compound & symmetry & method & max. thickness-shear k² [%] & maximum clamped-film piezoelectric constant e$_{31}$,f [C/m2] & highest piezoelectric harvester figure of merit [GPa] \\
\hline
Li2FeSiO4 & Pmn21 & r²SCAN+U and HSE06 & 12.7 & 1.07 & 15.4 \\
magnesium metavanadate (MgV$_{2}$O$_{6}$) & No. 38 & r2SCAN meta-GGA & 6.3 & 0.36 & 3.3 \\
Ca2MgSi2O7 & P-421m & r2SCAN meta-GGA & 0.7 & 0.20 & 0.5 \\
MgCdSi2As4 & I-4 & r2SCAN meta-GGA & 0.3 & 0.12 & 0.1 \\